Relaxed structures from a DFT study of these cases:
- an S vacancy with added 2 H near the interface of amorphous HfO2 on monolayer WS2
- an S vacancy near the interface of amorphous HfO2 on monolayer WS2

They can include metastable forms and reference structures, such as a clean host or a free molecule. Learned potentials proposed many of the starting structures, and made any amorphous part.

A periodic cell (H10Hf46O96S31W16, charge +1, net moment 1 μB), relaxed in HSE06+D3(BJ):
199
Lattice="12.6808 0 0 0 10.9819 0 0 0 19.6542" pbc="T T T"
S 1.253 1.267 1.531
S 4.418 1.273 1.494
S 7.624 1.282 1.482
S 2.837 4.027 1.544
S 5.96 4.013 1.534
S 9.177 4.016 1.543
S 12.35 4.03 1.537
S 7.577 6.756 1.542
S 10.766 6.766 1.535
S 6.004 9.472 1.535
S 12.366 9.526 1.543
S 2.836 9.555 1.55
S 10.781 1.278 1.569
S 1.264 6.784 1.553
S 4.395 6.786 1.583
S 9.181 9.521 1.574
W 6.037 0.358 2.99
W 2.843 0.44 3.081
W 9.165 0.377 3.092
W 12.366 0.361 3.112
W 1.255 3.104 3.092
W 4.364 3.058 3.073
W 7.562 3.092 3.063
W 10.767 3.12 3.099
W 2.832 5.847 3.115
W 5.991 5.84 3.1
W 9.166 5.852 3.083
W 12.356 5.861 3.09
W 1.266 8.617 3.1
W 4.413 8.631 3.112
W 7.578 8.582 3.093
W 10.783 8.595 3.085
H 4.03 1.497 4.132
S 7.525 1.278 4.617
S 10.748 1.286 4.644
S 5.961 3.965 4.617
S 9.147 4.019 4.625
S 12.355 4.041 4.639
S 7.581 6.757 4.643
S 10.752 6.761 4.627
S 9.176 9.496 4.61
S 12.362 9.504 4.639
S 2.853 9.588 4.644
S 5.996 9.576 4.628
S 1.269 1.295 4.653
S 2.839 3.99 4.655
S 1.258 6.778 4.654
S 4.422 6.779 4.653
H 9.038 10.145 6.695
H 11.276 7.476 6.987
H 9.024 3.439 7.145
O 2.498 2.069 7.219
O 12.07 2.613 7.339
O 11.915 10.705 7.276
O 12.153 7.563 7.37
O 9.17 10.818 7.367
H 6.312 5.476 7.463
Hf 10.738 1.234 7.555
O 1.618 4.812 7.617
O 6.734 6.342 7.573
O 3.648 6.678 7.65
O 5.348 3.944 7.811
O 4.323 9.848 7.837
O 8.959 2.861 7.918
O 1.923 9.826 7.974
Hf 3.11 0.57 8.324
O 5.191 1.147 8.259
Hf 1.061 2.904 8.327
Hf 3.616 4.791 8.293
O 11.034 5.052 8.346
Hf 12.668 9.335 8.417
O 7.578 9.031 8.501
Hf 0.127 5.875 8.569
Hf 3.267 8.28 8.644
Hf 6.603 2.646 8.666
Hf 5.994 10.269 8.855
O 1.309 7.57 9.075
O 7.515 0.727 9.269
O 1.073 1.174 9.305
Hf 7.223 7.102 9.268
O 9.125 6.476 9.442
O 10.723 8.885 9.422
Hf 9.121 10.101 9.419
O 10.48 0.762 9.456
O 2.991 3.263 9.586
O 7.51 4.429 9.576
Hf 9.634 4.453 9.606
O 5.315 8.132 9.586
O 0.598 4.308 9.896
O 3.723 5.602 10.181
O 3.185 0.233 10.334
O 0.465 9.755 10.372
O 5.978 2.59 10.537
O 12.216 6.592 10.457
O 11.131 3.24 10.588
O 3.081 8.342 10.772
O 5.806 10.617 10.79
Hf 10.239 7.395 10.944
O 8.475 8.584 10.871
O 8.577 2.694 11.053
O 6.515 6.264 11.089
Hf 1.192 0.576 11.192
Hf 0.904 7.988 11.187
Hf 10.327 1.618 11.331
Hf 4.646 7.027 11.301
O 8.898 10.972 11.333
Hf 7.126 1.113 11.434
Hf 2.97 4.05 11.449
O 10.283 5.387 11.385
Hf 6.88 4.207 11.563
Hf 12.223 4.72 11.624
Hf 4.06 10.239 11.864
O 1.535 5.48 11.976
O 1.816 2.362 12.102
O 11.665 8.306 12.139
O 12.069 0.825 12.218
O 4.917 4.296 12.292
O 5.248 8.644 12.507
O 2.1 10.305 12.502
Hf 8.305 9.354 12.775
O 9.31 7.455 13.018
O 1.56 7.943 13.043
O 4.574 0.674 13.067
O 6.893 2.481 13.065
O 8.221 4.741 13.06
O 3.806 6.579 13.155
O 7.159 10.92 13.191
O 9.844 1.754 13.319
O 12.343 3.653 13.381
O 9.991 9.89 13.549
O 2.814 4.091 13.688
O 12.238 6.225 13.692
Hf 1.819 6.137 13.994
Hf 11.214 0.425 14.146
Hf 1.363 2.664 14.129
Hf 11.099 8.007 14.065
O 6.073 6.025 14.215
Hf 8.582 3.085 14.285
Hf 5.054 7.798 14.345
Hf 5.94 0.959 14.44
Hf 4.674 4.556 14.419
Hf 8.103 6.348 14.422
O 7.227 8.388 14.432
Hf 1.647 9.518 14.385
O 12.297 9.657 14.555
O 1.771 0.613 14.688
O 3.604 9.164 14.844
O 4.838 2.585 15.131
Hf 11.611 4.846 15.184
O 10.046 6.24 15.161
O 0.987 4.622 15.337
O 12.503 1.826 15.355
O 1.394 7.607 15.39
O 10.232 3.334 15.476
O 7.864 4.592 15.538
O 3.485 5.915 15.483
O 7.58 1.849 15.553
O 5.758 10.383 15.713
O 10.242 0.603 15.844
O 10.014 8.756 15.901
O 2.339 2.682 16.119
O 5.282 7.876 16.384
O 12.036 6.577 16.477
O 7.896 7.009 16.513
O 5.31 4.562 16.595
Hf 7.109 8.964 16.583
Hf 1.346 0.792 16.722
O 1.712 9.746 16.657
Hf 3.918 9.58 16.843
Hf 11.307 2.154 17.04
Hf 4.219 2.59 17.052
Hf 10.218 7.151 17.139
O 11.88 4.141 17.174
O 8.163 10.559 17.195
O 3.41 0.633 17.303
Hf 1.264 4.075 17.302
Hf 7.228 5.117 17.344
Hf 0.876 7.793 17.259
O 12.139 0.195 17.432
Hf 10.354 10.203 17.35
Hf 7.92 1.593 17.487
Hf 3.847 6.081 17.456
O 3.119 7.998 17.836
O 1.696 6.001 17.869
O 11.678 8.528 17.94
O 5.841 1.505 17.959
O 0.625 2.287 18.009
H 5.595 0.572 18.113
O 3.289 4.079 18.054
O 5.66 9.703 18.131
O 9.811 1.409 18.206
O 7.684 3.436 18.17
O 9.204 5.645 18.21
O 9.074 8.559 18.303
O 5.7 6.104 18.533
H 9.599 4.899 18.666
H 5.672 9.414 19.049
H 5.854 6.604 19.336
H 9.022 8.497 19.259

A periodic cell (H10Hf46O96S31W16), relaxed in HSE06+D3(BJ):
199
Lattice="12.6808 0 0 0 10.9819 0 0 0 19.6542" pbc="T T T"
S 1.218 1.298 1.499
S 4.407 1.287 1.456
S 7.626 1.288 1.481
S 5.997 4.05 1.511
S 12.386 4.033 1.534
S 9.228 4.054 1.516
S 1.279 6.767 1.534
S 7.585 6.798 1.536
S 10.786 6.784 1.525
S 2.844 9.501 1.5
S 12.364 9.533 1.524
S 10.776 1.295 1.566
S 2.884 4.003 1.562
S 4.414 6.797 1.575
S 9.179 9.547 1.573
S 5.997 9.567 1.568
W 2.804 0.378 3.003
W 6.024 0.54 3.025
W 7.622 3.131 3.034
W 9.165 0.402 3.098
W 12.366 0.37 3.092
W 4.542 3.027 3.061
W 1.275 3.085 3.089
W 10.793 3.142 3.09
W 2.856 5.848 3.097
W 6.016 5.86 3.095
W 9.183 5.882 3.07
W 12.377 5.866 3.081
W 1.271 8.606 3.072
W 4.402 8.643 3.098
W 7.581 8.622 3.087
W 10.789 8.613 3.073
H 3.986 1.147 4.089
S 1.288 1.266 4.627
S 10.761 1.304 4.64
S 7.549 1.363 4.643
S 2.934 3.957 4.612
S 6.05 3.976 4.631
S 12.389 4.046 4.632
S 9.185 4.054 4.614
S 1.28 6.775 4.639
S 4.434 6.79 4.639
S 7.595 6.791 4.633
S 10.771 6.78 4.614
S 9.18 9.514 4.606
S 12.375 9.51 4.616
S 2.837 9.579 4.623
S 5.989 9.658 4.597
H 9.017 10.142 6.681
H 11.348 7.477 6.888
H 8.99 3.431 7.134
O 2.498 2.075 7.24
O 11.916 10.707 7.291
O 12.054 2.615 7.369
H 6.306 5.476 7.444
O 12.174 7.561 7.373
O 9.165 10.797 7.37
Hf 10.726 1.229 7.525
O 1.609 4.807 7.628
O 6.722 6.339 7.584
O 3.645 6.669 7.664
O 5.344 3.937 7.82
O 8.937 2.869 7.921
O 4.319 9.842 7.85
O 1.92 9.821 7.993
Hf 3.106 0.566 8.326
O 5.187 1.142 8.268
Hf 1.054 2.899 8.333
Hf 3.608 4.782 8.286
O 11.032 5.049 8.359
Hf 12.667 9.332 8.419
O 7.571 9.022 8.512
Hf 0.124 5.873 8.571
Hf 6.601 2.644 8.661
Hf 3.264 8.272 8.652
Hf 5.992 10.265 8.857
O 1.309 7.56 9.092
O 7.511 0.72 9.271
O 1.072 1.17 9.316
Hf 7.215 7.093 9.274
O 10.459 0.771 9.44
O 9.12 6.472 9.448
O 10.722 8.883 9.433
Hf 9.119 10.097 9.414
O 2.991 3.262 9.598
O 7.502 4.431 9.585
Hf 9.627 4.448 9.606
O 5.309 8.124 9.597
O 0.602 4.305 9.911
O 3.716 5.601 10.183
O 3.183 0.231 10.34
O 0.463 9.749 10.381
O 5.979 2.585 10.538
O 12.208 6.588 10.462
O 11.127 3.239 10.592
O 3.079 8.341 10.784
O 5.804 10.611 10.794
Hf 10.233 7.391 10.948
O 8.472 8.579 10.878
O 8.574 2.69 11.051
O 6.511 6.261 11.101
Hf 1.192 0.571 11.197
Hf 0.899 7.981 11.194
Hf 10.323 1.611 11.321
Hf 4.641 7.019 11.308
O 8.895 10.966 11.333
Hf 7.123 1.109 11.433
Hf 2.958 4.055 11.449
O 10.276 5.383 11.391
Hf 6.872 4.202 11.566
Hf 12.216 4.718 11.627
Hf 4.056 10.232 11.865
O 1.527 5.49 11.984
O 1.811 2.359 12.11
O 11.66 8.299 12.146
O 12.063 0.822 12.214
O 4.909 4.295 12.294
O 5.246 8.64 12.513
O 2.1 10.303 12.511
Hf 8.299 9.349 12.78
O 9.306 7.451 13.025
O 4.572 0.663 13.075
O 6.889 2.476 13.067
O 8.214 4.736 13.063
O 1.557 7.944 13.052
O 3.801 6.578 13.163
O 7.157 10.917 13.194
O 9.839 1.753 13.314
O 12.341 3.655 13.385
O 9.986 9.887 13.549
O 2.806 4.093 13.692
O 12.234 6.228 13.705
Hf 1.813 6.138 14.004
Hf 11.208 0.425 14.144
Hf 1.358 2.664 14.135
Hf 11.093 8.006 14.073
O 6.068 6.022 14.219
Hf 8.576 3.081 14.289
Hf 5.937 0.952 14.448
Hf 4.667 4.557 14.425
Hf 8.098 6.345 14.427
Hf 5.053 7.799 14.352
O 7.222 8.382 14.436
Hf 1.644 9.516 14.394
O 12.293 9.658 14.553
O 1.766 0.61 14.692
O 3.599 9.158 14.855
O 4.831 2.579 15.13
Hf 11.606 4.846 15.193
O 10.042 6.238 15.168
O 0.983 4.621 15.346
O 12.496 1.823 15.351
O 1.381 7.607 15.4
O 10.229 3.331 15.473
O 7.859 4.59 15.541
O 3.479 5.915 15.489
O 7.575 1.847 15.559
O 5.755 10.374 15.717
O 10.237 0.599 15.839
O 10.011 8.752 15.902
O 2.332 2.679 16.122
O 5.279 7.872 16.39
O 12.028 6.571 16.492
O 7.893 7.004 16.513
O 5.305 4.557 16.589
Hf 7.104 8.956 16.607
Hf 1.342 0.788 16.726
O 1.705 9.744 16.663
Hf 3.916 9.574 16.857
Hf 11.303 2.15 17.04
Hf 4.214 2.587 17.053
Hf 10.211 7.151 17.15
O 11.874 4.135 17.174
O 8.157 10.561 17.185
O 3.406 0.629 17.3
Hf 1.258 4.071 17.312
Hf 0.87 7.791 17.272
O 12.133 0.19 17.424
Hf 7.223 5.116 17.352
Hf 10.346 10.204 17.353
Hf 7.912 1.591 17.497
Hf 3.84 6.076 17.466
O 3.107 7.991 17.83
O 1.689 5.998 17.867
O 11.664 8.531 17.939
O 5.832 1.501 17.951
O 0.615 2.28 18.002
O 3.285 4.078 18.047
H 5.582 0.573 18.124
O 5.658 9.689 18.143
O 9.805 1.4 18.198
O 7.676 3.434 18.169
O 9.193 5.643 18.208
O 9.052 8.562 18.297
O 5.698 6.107 18.524
H 9.567 4.936 18.739
H 5.688 9.456 19.082
H 8.989 8.527 19.255
H 5.819 6.533 19.376

A periodic cell (H10Hf46O96S31W16, net moment 2 μB), relaxed in HSE06+D3(BJ):
199
Lattice="12.6808 0 0 0 10.9819 0 0 0 19.6542" pbc="T T T"
S 4.386 1.286 1.44
S 1.21 1.285 1.519
S 7.585 1.289 1.497
S 2.789 4.034 1.516
S 5.988 4.041 1.492
S 9.172 4.031 1.541
S 12.332 4.031 1.542
S 1.231 6.782 1.534
S 7.569 6.786 1.531
S 10.747 6.779 1.533
S 2.811 9.521 1.505
S 5.978 9.508 1.538
S 12.334 9.539 1.536
S 10.749 1.291 1.579
S 4.375 6.788 1.551
S 9.156 9.542 1.575
W 2.829 0.384 3.023
W 5.962 0.395 3.013
W 4.4 3.099 3.005
W 9.133 0.39 3.101
W 12.344 0.369 3.106
W 1.242 3.104 3.088
W 7.551 3.115 3.054
W 10.749 3.134 3.106
W 2.812 5.848 3.083
W 5.979 5.854 3.071
W 9.149 5.869 3.079
W 12.336 5.867 3.085
W 1.244 8.614 3.077
W 4.386 8.626 3.083
W 7.551 8.605 3.088
W 10.759 8.607 3.082
H 4.372 1.285 3.955
S 1.287 1.274 4.628
S 7.488 1.302 4.622
S 2.864 3.984 4.62
S 5.95 3.99 4.6
S 9.128 4.038 4.626
S 12.35 4.048 4.637
S 1.249 6.779 4.635
S 4.401 6.777 4.62
S 7.553 6.774 4.628
S 10.736 6.774 4.625
S 9.147 9.507 4.61
S 12.349 9.509 4.625
S 2.833 9.574 4.625
S 5.953 9.582 4.622
S 10.729 1.295 4.652
H 9.012 10.148 6.683
H 11.348 7.477 6.897
H 8.995 3.433 7.136
O 2.507 2.079 7.242
O 11.926 10.71 7.294
O 12.061 2.617 7.369
H 6.312 5.476 7.446
O 12.178 7.563 7.375
O 9.174 10.797 7.373
Hf 10.734 1.231 7.528
O 1.616 4.81 7.632
O 6.731 6.339 7.588
O 3.654 6.671 7.666
O 5.352 3.939 7.825
O 8.941 2.869 7.922
O 4.326 9.845 7.851
O 1.927 9.824 7.993
Hf 3.114 0.569 8.328
O 5.195 1.144 8.271
Hf 1.06 2.902 8.334
Hf 3.616 4.783 8.288
O 11.039 5.051 8.361
Hf 12.674 9.333 8.42
O 7.579 9.024 8.513
Hf 0.13 5.875 8.573
Hf 6.609 2.645 8.664
Hf 3.271 8.275 8.652
Hf 5.999 10.267 8.859
O 1.315 7.563 9.092
O 7.519 0.721 9.274
O 1.08 1.173 9.317
Hf 7.224 7.095 9.276
O 10.466 0.772 9.443
O 9.128 6.474 9.45
O 10.73 8.885 9.434
Hf 9.126 10.099 9.416
O 2.998 3.264 9.6
O 7.51 4.433 9.588
Hf 9.635 4.45 9.609
O 5.317 8.127 9.597
O 0.607 4.306 9.911
O 3.724 5.602 10.185
O 3.191 0.233 10.341
O 0.47 9.753 10.382
O 5.986 2.586 10.541
O 12.217 6.59 10.464
O 11.134 3.24 10.595
O 3.086 8.343 10.783
O 5.811 10.613 10.796
Hf 10.242 7.393 10.949
O 8.48 8.58 10.88
O 8.581 2.691 11.053
O 6.519 6.262 11.102
Hf 1.199 0.574 11.198
Hf 0.907 7.984 11.194
Hf 10.331 1.613 11.323
Hf 4.649 7.022 11.307
O 8.903 10.967 11.335
Hf 7.131 1.11 11.435
O 10.285 5.385 11.392
Hf 2.968 4.056 11.451
Hf 6.881 4.204 11.569
Hf 12.224 4.72 11.629
Hf 4.064 10.235 11.868
O 1.535 5.489 11.986
O 1.819 2.361 12.112
O 11.669 8.302 12.147
O 12.071 0.824 12.216
O 4.918 4.294 12.296
O 5.253 8.642 12.514
O 2.107 10.304 12.511
Hf 8.307 9.351 12.781
O 9.315 7.453 13.026
O 4.58 0.666 13.076
O 6.898 2.477 13.069
O 8.225 4.737 13.065
O 1.565 7.945 13.052
O 3.809 6.578 13.162
O 7.165 10.918 13.195
O 9.847 1.754 13.316
O 12.35 3.656 13.387
O 9.995 9.889 13.551
O 2.815 4.095 13.695
O 12.243 6.229 13.706
Hf 1.821 6.139 14.005
Hf 11.217 0.427 14.146
Hf 1.367 2.665 14.137
Hf 11.101 8.007 14.074
O 6.077 6.023 14.217
Hf 8.585 3.082 14.292
Hf 5.946 0.954 14.448
Hf 4.676 4.558 14.426
Hf 8.108 6.346 14.428
Hf 5.06 7.798 14.352
O 7.231 8.383 14.436
Hf 1.651 9.517 14.394
O 12.301 9.66 14.554
O 1.775 0.612 14.693
O 3.607 9.159 14.853
O 4.839 2.581 15.131
Hf 11.615 4.848 15.195
O 10.052 6.24 15.169
O 0.992 4.623 15.347
O 12.505 1.825 15.353
O 1.388 7.608 15.4
O 10.238 3.333 15.476
O 7.868 4.592 15.541
O 3.49 5.92 15.489
O 7.584 1.848 15.562
O 5.762 10.375 15.713
O 10.247 0.6 15.841
O 10.022 8.753 15.903
O 2.341 2.681 16.123
O 5.286 7.872 16.389
O 12.038 6.571 16.495
O 7.903 7.006 16.514
O 5.315 4.56 16.588
Hf 7.112 8.957 16.602
Hf 1.351 0.79 16.727
O 1.714 9.746 16.662
Hf 3.924 9.578 16.853
Hf 11.312 2.151 17.043
Hf 4.224 2.589 17.054
O 11.884 4.136 17.176
Hf 10.221 7.152 17.151
O 8.166 10.559 17.182
O 3.415 0.631 17.298
Hf 1.268 4.073 17.313
Hf 0.88 7.792 17.273
O 12.143 0.192 17.426
Hf 7.233 5.117 17.352
Hf 10.357 10.205 17.355
Hf 7.92 1.589 17.5
Hf 3.852 6.081 17.466
O 3.117 7.995 17.83
O 1.701 6 17.869
O 11.677 8.532 17.94
O 5.841 1.503 17.951
O 0.625 2.282 18.004
O 3.296 4.081 18.047
H 5.59 0.575 18.126
O 5.667 9.696 18.135
O 9.815 1.396 18.2
O 7.69 3.434 18.165
O 9.203 5.644 18.21
O 9.067 8.564 18.3
O 5.71 6.112 18.522
H 9.579 4.931 18.732
H 5.689 9.441 19.067
H 9.006 8.525 19.258
H 5.834 6.511 19.386

A periodic cell (H10Hf46O96S31W16, charge -1, net moment 1 μB), relaxed in HSE06+D3(BJ):
199
Lattice="12.6808 0 0 0 10.9819 0 0 0 19.6542" pbc="T T T"
S 1.249 1.408 1.511
S 4.427 1.383 1.545
S 7.64 1.408 1.493
S 10.799 1.406 1.547
S 2.873 4.12 1.548
S 9.247 4.144 1.522
S 12.408 4.124 1.541
S 6.062 4.157 1.502
S 1.3 6.856 1.523
S 7.62 6.899 1.52
S 10.81 6.872 1.508
S 2.878 9.589 1.497
S 6.027 9.646 1.543
S 9.204 9.649 1.539
S 12.393 9.633 1.501
S 4.441 6.896 1.562
W 6.061 0.529 3.05
W 4.52 3.224 3.05
W 7.644 3.24 3.047
W 10.813 8.707 3.045
W 2.799 0.436 3.058
W 9.198 0.498 3.073
W 12.379 0.468 3.076
W 1.299 3.195 3.106
W 10.812 3.237 3.094
W 2.876 5.945 3.093
W 6.051 5.971 3.076
W 9.213 5.979 3.062
W 12.395 5.962 3.074
W 1.293 8.692 3.055
W 4.443 8.732 3.095
W 7.604 8.723 3.073
H 5.162 1.813 4.075
H 3.711 0.981 4.364
S 1.268 1.359 4.633
S 7.611 1.424 4.626
S 10.78 1.389 4.631
S 2.937 4.08 4.636
S 6.066 4.133 4.622
S 12.4 4.149 4.639
S 9.21 4.156 4.62
S 1.297 6.873 4.63
S 4.465 6.882 4.629
S 7.627 6.897 4.62
S 10.793 6.887 4.6
S 2.846 9.618 4.627
S 9.214 9.612 4.578
S 12.392 9.6 4.592
S 6.02 9.699 4.63
H 9.005 10.126 6.674
H 11.328 7.448 6.876
H 8.977 3.41 7.143
O 2.483 2.049 7.252
O 11.884 10.675 7.29
O 12.035 2.586 7.375
H 6.285 5.443 7.444
O 12.148 7.529 7.372
O 9.137 10.776 7.37
Hf 10.703 1.205 7.536
O 1.582 4.774 7.64
O 6.709 6.302 7.582
O 3.624 6.626 7.673
O 5.318 3.894 7.827
O 4.291 9.804 7.848
O 8.919 2.833 7.919
O 1.892 9.787 7.985
Hf 3.081 0.53 8.33
O 5.16 1.103 8.27
Hf 3.583 4.737 8.297
Hf 1.031 2.867 8.351
O 10.994 5.018 8.358
Hf 12.639 9.298 8.417
O 7.547 8.986 8.509
Hf 0.09 5.835 8.578
Hf 6.578 2.605 8.673
Hf 3.236 8.235 8.651
Hf 5.965 10.225 8.857
O 1.278 7.527 9.086
O 7.483 0.683 9.268
O 1.048 1.13 9.32
Hf 7.189 7.056 9.279
O 10.436 0.737 9.443
O 10.695 8.85 9.429
Hf 9.091 10.063 9.415
O 9.092 6.436 9.454
O 2.955 3.223 9.611
O 7.476 4.392 9.59
Hf 9.601 4.413 9.618
O 5.285 8.089 9.592
O 0.55 4.267 9.905
O 3.706 5.547 10.193
O 3.162 0.188 10.339
O 0.435 9.717 10.374
O 5.947 2.545 10.543
O 12.187 6.554 10.467
O 11.093 3.203 10.604
O 3.05 8.295 10.773
O 5.781 10.57 10.792
O 8.444 8.543 10.875
O 8.543 2.646 11.045
Hf 10.208 7.357 10.955
O 6.483 6.223 11.103
Hf 1.17 0.534 11.206
Hf 0.87 7.954 11.194
Hf 10.296 1.572 11.332
Hf 4.611 6.983 11.311
O 8.867 10.929 11.329
Hf 7.095 1.069 11.445
O 10.253 5.35 11.392
Hf 2.956 3.999 11.478
Hf 6.847 4.161 11.58
Hf 12.193 4.681 11.646
Hf 4.036 10.2 11.876
O 1.513 5.418 11.986
O 1.801 2.307 12.119
O 11.635 8.266 12.144
O 12.039 0.777 12.207
O 4.893 4.242 12.315
O 5.217 8.605 12.508
O 2.074 10.246 12.504
Hf 8.27 9.304 12.783
O 9.283 7.405 13.013
O 1.526 7.887 13.046
O 4.558 0.639 13.062
O 6.868 2.436 13.065
O 8.195 4.688 13.061
O 3.77 6.545 13.155
O 7.137 10.878 13.197
O 9.814 1.707 13.315
O 12.318 3.598 13.383
O 9.961 9.839 13.54
O 2.795 4.036 13.705
O 12.202 6.168 13.68
Hf 1.797 6.081 14.004
Hf 11.19 0.376 14.149
Hf 11.062 7.957 14.076
Hf 1.335 2.61 14.159
O 6.037 5.969 14.212
Hf 8.549 3.031 14.307
Hf 8.07 6.3 14.423
Hf 5.033 7.754 14.352
O 7.194 8.324 14.411
Hf 1.617 9.456 14.399
Hf 5.914 0.908 14.466
Hf 4.652 4.489 14.467
O 12.264 9.602 14.545
O 1.716 0.549 14.682
O 3.57 9.106 14.855
O 4.803 2.518 15.154
Hf 11.582 4.798 15.195
O 10.017 6.196 15.157
O 0.956 4.571 15.34
O 12.453 1.773 15.355
O 1.359 7.545 15.39
O 10.203 3.29 15.468
O 7.832 4.551 15.534
O 3.453 5.852 15.489
O 7.539 1.804 15.561
O 5.72 10.312 15.682
O 10.201 0.55 15.822
O 9.974 8.717 15.895
O 2.275 2.601 16.12
O 5.252 7.817 16.378
O 12.004 6.533 16.464
O 7.865 6.955 16.5
O 5.303 4.531 16.604
Hf 7.075 8.91 16.614
Hf 1.299 0.732 16.727
O 1.662 9.681 16.653
Hf 3.907 9.518 16.865
Hf 11.239 2.096 17.049
Hf 4.247 2.468 17.115
Hf 10.198 7.13 17.141
O 11.847 4.084 17.17
O 8.093 10.529 17.17
O 3.355 0.544 17.307
Hf 1.242 3.992 17.31
Hf 0.85 7.732 17.267
O 12.087 0.139 17.415
Hf 7.221 5.086 17.356
Hf 10.278 10.196 17.368
Hf 7.758 1.562 17.534
Hf 3.819 5.997 17.468
O 3.071 7.921 17.808
O 5.813 1.593 17.93
O 1.654 5.928 17.862
O 11.64 8.474 17.945
O 0.564 2.22 18.015
O 3.264 4.008 18.049
O 7.848 3.446 18.142
O 9.761 1.277 18.195
O 9.179 5.675 18.245
O 5.656 9.447 18.155
O 9.009 8.537 18.283
O 5.679 6.074 18.532
H 5.84 10.285 18.593
H 9.54 4.919 18.712
H 5.823 6.736 19.212
H 8.909 8.44 19.232
